First-principles data

Task: estimate the harmonic transition-state theory on RPBE//rev-vdW-DF2 result for the reaction Cu(hfac)(cod)* + O* → Cu(cyclo[CH2CH2CHCHCH2CHCHCH])(hfac)* + OH* on Cu(111) (cod: 1,5-cyclooctadiene, hfac: hexafluoroacetylacetonate) (remark: a lower minimum lies just before the saddle).
Answer: log10 of the forward rate constant in s⁻¹ at 200 °C, per site at unit coverages 1.3, log10 of the forward rate constant in s⁻¹ at 300 °C, per site at unit coverages 3.3 and log10 of the forward rate constant in s⁻¹ at 400 °C, per site at unit coverages 4.8

Q: What does rev-vdW-DF2 on r2SCAN+rVV10 geometries give for one Kr atom in GeS2 in non-crystalline form (at one cell's bottleneck, centred 1.94 Å from the nearest atom of the undisturbed glass, closest contact Kr to S 3.22 Å) (remark: not checked against measurements; a learned potential made the glass)?
A: The energy barrier for permeation from the gas phase to the highest saddle point on the most favourable path through the glass is 0.95 eV and the migration energy Em (deepest site to the peak of the lowest-barrier path across the glass) is 1.10 eV.

Q: What does HSE06 on r2SCAN+rVV10 geometries give for SnSSe (S-Sn-Se upward) on HfSe2, AbC AcB stacked heterobilayer (sites lettered from the bottom, anions in capitals, strained to a common lattice) (remark: not checked against measurements)?
A: The calculated band-gap energy is 0.88 eV.

Q: What does LAK on r2SCAN geometries give for an O atom (bonded to 3 In; 3.56 Å from the defect) at interstitial H (charge -1; as H on metal; nearest metals In at 1.9 Å, In at 2.7 Å, In at 2.9 Å, In at 3.1 Å and In at 3.2 Å) in amorphous In2O3 (remark: such values missed their lab check; a learned potential made the glass; usually not the lowest form at this charge; the sign means little, as η is near 1)?
A: The ¹⁷O NMR quadrupolar coupling parameter C_Q is -3.21 MHz.

Task: estimate the HSE06 result for Bi on Al's site in luzonite Ga3AlAs4 (space group P-43m) (an ordered alloy) (remark: spin-orbit coupling matters here, and is left out).
Answer: trap level Et − Ev (+1/+2) 0.47 eV, trap depth Ec − Et (+1/+2) 1.21 eV, trap level Et − Ev (0/+1) 0.95 eV and trap depth Ec − Et (0/+1) 0.72 eV

Task: estimate the r²SCAN result for cerium-site beryllium in ceria (CeO2) (space group Fm-3m, cubic) (remark: the spin is unsure).
Answer: number of singly occupied orbitals in the +4 charge state 2, number of singly occupied orbitals in the +3 charge state 1, number of singly occupied orbitals in the +2 charge state 0.0, number of singly occupied orbitals in the -2 charge state 0.0, μ_Be in the PAW sphere at defect charge state q = +4 -0.01 Bohr magnetons and μ_Be in the PAW sphere at defect charge state q = +3 -0.01 Bohr magnetons

Q: What does HSE06 give for the silicon–germanium complex (Si_N–Ge_Si) in beta-Si3N4 (space group P63/m, hexagonal) (charge +2, spin 1/2, on the N site with 3 Si at a mean 1.74 Å, about Cs symmetry, nucleus: Si with 3 N at 1.72 to 1.75 Å, 2.5 Å from the atom with the most spin, mean of 2 alike)?
A: The local spin population from Voronoi analysis is 0.170 electrons, the local s-channel spin population (PAW-sphere projection) is 0.024 electrons, the Np↑ − Np↓ in the atom's PAW sphere is 0.057 electrons and the d contribution to the site's PAW-sphere spin magnetisation is 0.010 electrons.

Task: estimate the HSE06 result for the vacancy–scandium complex (V_Si–Sc_Si) in 4H-SiC (space group P63mc, hexagonal) (on the quasi-cubic site of Si and the quasi-cubic site of Si, net spin 1 μB at charge 0 and 2 μB at charge -1) (remark: the same atoms are lower as another defect; the spin is unsure; may be a broken-symmetry spin state).
Answer: trap level Et − Ev (−1/0) 1.17 eV and trap depth Ec − Et (−1/0) 1.97 eV

Q: What does LDA + Kubo-Greenwood on PBEsol geometries give for a random distribution of Rh on the Ir sublattice of Ir (space group Fm-3m, cubic) (5.8 per 100 lattice sites, atoms at rest, averaged over directions) (remark: the extrapolation to zero broadening is over 20% unsure; spin-orbit coupling, which is left out, would probably raise it)?
A: The residual electrical resistivity is 0.90 μΩ-cm and the concentration-normalised residual resistivity of the defects is 0.16 μΩ cm per % of sites.

Q: What does HSE06 give for Cl replacing O in the Mo(110)/m-HfO2(010)/Mo(110) MIM stack (9.9 Å from the electrode's outer plane at interface 1, in the monoclinic HfO2, at a site bonded to 3 Hf, 9.4×10¹³ per cm²) (remark: one site in one model)?
A: The defect charge state in electronic equilibrium with the electrode is 1 e, the Bader charge transfer from defect to electrode, in electrons gained by the electrode is 0.22, the Cl–Hf bond length, the shortest bond of the Cl atom is 2.400 angstrom and the Bader charge of the Cl atom is -0.69 e.

Q: What does PBEsol ΔSCF on r2SCAN+rVV10 geometries give for a Si atom (bonded to 3 O and C, and to O of the surface) of intact adsorbed Si(nPr)(OMe)3 on OH-terminated m-ZrO2(-111) (4.5 bridging OH nm⁻²) (coverage 0.75 per nm²) (remark: not checked against measurements; a bond of the surface opens)?
A: The core-level Si 2p3/2 binding-energy shift (relative to Si bonded to 3 O and C in gaseous Si(nPr)(OMe)3) is 0.04 eV.

Q: What does HSE06 ΔSCF give for a Si atom (bonded to 1 P at 2.34 Å, 2 Si at 2.35 to 2.36 Å and 1 Ge at 2.45 Å; bonded to the added P; 0.8 Å into the Si0.75Ge0.25 from the interface) at a Si dangling bond (backed by two O and one Si) with P in place of the Si (charge 0; 1.5 Å into the amorphous SiO2 from the interface) in a stack of SiO2 on Si0.75Ge0.25(110) strained to Si (remark: atoms' shifts narrowly missed their lab check; one small model of the interface; the frozen core made Si's shifts 12% too large in test molecules)?
A: The Si 2p core-level shift (CLS) from the mean binding energy inside the Si0.75Ge0.25 in the absence of the defect is -0.11 eV.

Task: estimate the HSE06 result for titanium-site ruthenium in rutile TiO2 (space group P42/mnm, tetragonal) (charge +1, spin 3/2, about D2h symmetry, nucleus: Ti with 6 O at 1.93 to 2.02 Å, 3.59 Å from the atom with the most spin, mean of 4 alike) (remark: hardly checked against measurements for such a metal).
Answer: smallest-magnitude principal value of the ⁴⁷Ti hyperfine tensor -0.57 MHz, intermediate-magnitude principal value of the ⁴⁷Ti hyperfine tensor -0.59 MHz, principal value of A(⁴⁷Ti) with the largest magnitude -1.09 MHz and core contribution to A_iso(⁴⁷Ti) 0.07 MHz

Task: estimate the r²SCAN result for an O atom (bonded to 4 Zn; 3.78 Å from the defect) at interstitial H (charge +1; as a hydroxyl; nearest metals Zn at 2.2 Å, Zn at 2.4 Å, Zn at 2.5 Å, Zn at 2.6 Å and Zn at 3.0 Å) in a-InZnO (In:Zn = 1:5) (remark: such values missed their lab check; a learned potential made the glass; includes a lasting rearrangement of the glass).
Answer: ¹⁷O NMR quadrupolar coupling parameter C_Q 0.88 MHz and EFG asymmetry parameter η 0.73

Q: What does r2SCAN on r2SCAN+rVV10 geometries give for gadolinium replacing hafnium paired with a vacancy of oxygen at the 180-degree domain wall on (100) in polar orthorhombic (Pca21) HfO2 (with the tetragonal pattern reversed and the polar layers in register, charge +1, defect at (0, 0, 0) and (0.25, -0.25, 0.25) of the non-polar parent's cell, 3-fold O site, one defect per 51 Å² of wall) (remark: not checked against measurements; the wall slides freely from some places; uncorrected for its images' field, which can attract the wall)?
A: The binding energy of the defect to the domain wall, positive for attraction is 1.432 eV.

Task: estimate the HSE06 on r2SCAN geometries result for an O atom (bonded to 2 Ga and 1 Zn at 1.81 to 2.07 Å) in amorphous indium gallium zinc oxide with an atomic ratio of In:Ga:Zn = 1:4:1 (defect-free, quenched sample 5) (remark: such values missed their lab check; a learned potential made the glass).
Answer: ¹⁷O NMR quadrupolar coupling parameter C_Q -4.92 MHz

Task: estimate the rev-vdW-DF2//r2SCAN+rVV10 result for the etch step (*Ge)3Ge• + BCl3(g) → (*Ge)3GeCl + BCl2(g) (the dangling bond taking Cl from BCl3) on H-Ge(111) surface with each top Ge atom singly terminated (1.25 nm² cell) (remark: r2SCAN+rVV10 missed its lab check on barriers; a lower path may exist; a state is metallic, and so sensitive to the k-mesh; no saddle was found; semilocal DFT tends to lower or remove radicals' barriers).
Answer: E(TS) − E(adsorbed reactants) 2.15 eV and effective barrier (largest energy rise from an earlier to a later state along the pathway, including desorption) 2.15 eV

Q: What does DD-RSH-CAM give for niobium-site erbium in B-Nb2O5 (space group C2/c, monoclinic) (remark: 4f levels left out)?
A: The trap level Et − Ev (−2/0) is 2.16 eV and the trap depth Ec − Et (−2/0) is 2.66 eV.

Q: What does HSE06 on r2SCAN geometries give for an In atom (bonded to 5 O at 2.03 to 2.24 Å) in amorphous indium gallium zinc oxide with an atomic ratio of In:Ga:Zn = 2:3:1 (defect-free, quenched sample 4) (remark: such values missed their lab check, which had only other elements; a learned potential made the glass; the sign means little, as η is near 1)?
A: The indium-115 quadrupolar coupling C_Q is -326 MHz.

Q: What does r2SCAN on rescaled PBEsol geometries give for cleavage along a (100) plane doped with Sb at Fe sites in Fe (space group Im-3m, cubic) (3.22 Sb per nm² or 1 per 4 primitive cells of the plane, neutral cell, cut between atomic planes 1.39 Å apart) (remark: not checked against measurements)?
A: The W_sep(with Sb) − W_sep(pure) per Sb atom for rigid cleavage is -1.60 eV, the rigid-block cohesive strength estimated at the separation of maximum traction in PBEsol is 26.6 GPa and the peak traction change Δσ_max/σ_max,0 relative to the pure crystal (estimated at the PBEsol peak opening) is -17.5 %.

Q: What does r²SCAN give for the P21/c monoclinic phase of Hf0.75Zr0.25O2 with Ge dopants occupying 6.25% of cation sites (stress-free, one quasi-random Hf23Zr7Ge2O64 cell) (remark: not checked against measurements)?
A: The ΔE relative to the polar Pca2_1 phase is -51.4 meV per formula unit.

Task: estimate the rev-vdW-DF2 result for SiHI2 adsorbed on Si-terminated MnP-type RhSi(011) (axes b < a < c) precovered with 4.4 CH2CHCH2 per nm² (1.58 nm² cell) (remark: the layer rearranges into a higher form than its reference, and a lower one may exist).
Answer: adsorbate net charge from Bader charge analysis 0.23 e, change in surface work function after adsorption 0.00 eV and highest adsorbate normal-mode frequency (harmonic approximation) 1524 1/cm

Task: estimate the G0W0@r2SCAN + r2SCAN+rVV10 relaxation energies result for zinc-site tantalum in MgZnSe2 (magnesium zinc selenide) (space group P-4m2, tetragonal) (an ordered alloy) (remark: spin-orbit coupling matters here, and is left out; less sure for a partly filled d or f shell; an unsure finite-size correction; the host's gap may be too narrow; not converged with the cell's size; not checked against measurements).
Answer: trap level Et − Ev (+2/+3) 0.94 eV

Task: estimate the harmonic transition-state theory on RPBE//rev-vdW-DF2 result for the reaction CHCHCHCHCHCCHCH* → CHCHCHCHCCHCH* + CH* on Al/Cu-terminated η2-CuAl(001) (axes b < c < a).
Answer: lg(k_fwd/s⁻¹) at 200 °C -5.0, lg(k_fwd/s⁻¹) at 300 °C -1.9, lg(k_fwd/s⁻¹) at 400 °C 0.3 and common logarithm of the rate constant of the back reaction in s⁻¹ per site, at 300 °C and unit coverages 2.0

Task: estimate the r2SCAN+rVV10//rev-vdW-DF2 result for the reaction CH3OH* → CH2OH* + H* on Mo(321) precovered with 1.2 PhEt per nm² (1.67 nm² cell, PhEt: ethylbenzene) (remark: not checked against measurements).
Answer: reaction energy with each species adsorbed separately -0.85 eV

Q: What does r²SCAN give for interstitial Ti at the perfect screw dislocation in Si (space group Fd-3m, cubic) (Burgers vector 1/2⟨110⟩, line along ⟨110⟩, core structure: glide set, reconstructed with a double period, one defect per 15.4 Å of line)?
A: The d_min(Ti–X) in bulk, X = any neighboring atom, charge state +1 is 2.47 angstrom, the Löwdin partial charge of Ti in the bulk for the +1 charge state is 0.51 e and the Hirshfeld moment on the Ti atom in the bulk crystal (q = +1) is 1.41 Bohr magnetons.

Q: What does r2SCAN+rVV10 give for the ligand transfer F* + CCl4 → Cl* + CFCl3, which hands Cl to a top Hf atom (originally bonded to 5 F and 3 O) on fluorinated m-HfO2(-111), F areal density 18.3 × 10¹⁴ cm⁻² (1.31 nm² cell) (remark: not checked against measurements; other bonds change too; the product has a lower form; the starting site has a lower form; the surface is metastable, as it has a lower form)?
A: The overall reaction energy, separated reactants to separated products is 1.03 eV and the ΔE_des of the gaseous product is 0.61 eV.

Q: What does r²SCAN give for an O atom (bonded to 4 In; 2.66 Å from the defect) at an O vacancy holding one H (charge -1; as H on metal; the missing O was bonded to 1 In, 1 Ga and 1 Zn; nearest metals Zn at 1.7 Å, Ga at 1.7 Å, In at 2.3 Å, In at 2.8 Å and Zn at 3.2 Å) in amorphous indium gallium zinc oxide with an atomic ratio of In:Ga:Zn = 2:1:3 (remark: not checked against measurements; a learned potential made the glass; it may ionize in a larger cell; metals trap two of the electrons, and in HSE06 such forms are almost never as stable as charge +1; without the cell's charged background, about 0.2 eV higher per unit of positive charge; with the core hole its sign may differ)?
A: The initial-state oxygen 1s core-electron binding energy minus its mean value in the film without defects is -0.15 eV and the initial-state chemical shift of the O 1s XPS binding energy from the same atom's defect-free value is -0.17 eV.

Q: What does RPBE on r2SCAN geometries give for aluminum-site zinc in intermetallic PtAl2 (space group Fm-3m, cubic) (remark: not checked against measurements)?
A: The Zn impurity formation energy, referenced to bulk Zn and bulk Al is 0.76 eV.

Q: What does HSE06 on r2SCAN geometries give for a Ga atom (bonded to 5 O at 1.82 to 2.29 Å) in amorphous indium gallium zinc oxide with an atomic ratio of In:Ga:Zn = 3:1:1 (defect-free, quenched sample 8) (remark: such values missed their lab check; a learned potential made the glass; the sign means little, as η is near 1)?
A: The ⁷¹Ga QCC (C_Q) is -19.0 MHz.

Task: estimate the PBEsol ΔSCF on r2SCAN+rVV10 geometries result for a Ga atom (in CH2Ga; bonded to C, and to 3 O of the surface) of the adsorbed product of the step O-GaMe2* → O-Ga(CH2)* + CH4 (earlier: GaMe3 binds at O-H and loses Me as CH4) on β-phase Ga2O3 (010) facet with a hydroxyl layer of 5.8 terminally bound and 5.8 bridge-bonded OH per nm² (coverage 0.73 per nm²) (remark: not checked against measurements; the product may have lower forms).
Answer: Ga 2p3/2 XPS chemical shift vs. Ga bonded to 3 C in gas-phase TMGa -0.43 eV

Task: estimate the r2SCAN+rVV10 result for a freestanding Hf0.5Zr0.5O2 membrane with (101) faces and 6 cation layers, derived from the tetragonal P42/nmc polymorph (indexed on a 3.6 × 3.6 × 5.2 Å cell, Hf and Zr in alternate planes, bare, doped with 1 La for Hf and 1 F for O per 45 Å² cell, dopants in the second cation layer) (remark: not checked against measurements; includes a move of the F to the surface; the k-mesh can miss a band edge).
Answer: dopant-side surface ionization potential 6.98 eV, IP (far surface) 7.15 eV, EA (surface nearest the dopants) 2.73 eV, surface electron affinity on the side of the slab furthest from the dopant atoms 2.90 eV and calculated band-gap energy (counting any surface states) 4.25 eV